Computed values

Pb4SSe2Te [P2/m, no. 10], -1.6% biaxial strain in the (001) plane
functional: PET-OMat-S (machine-learned potential)
energy difference ΔE with respect to the unstrained lattice: 2.615 meV per atom
half-trace of the in-plane stress tensor (compression negative): -0.880 GPa

Mg3BN3 [P4/mmm, no. 123], +1.6% biaxial strain in the (001) plane, other dimensions held
functional: HSE
theoretical energy gap: 1.24 eV